Mg3Ga [R-3m] was studied in r2SCAN, where its N(E) within ~0.4 eV of E_F equals 0.352 states/eV per atom.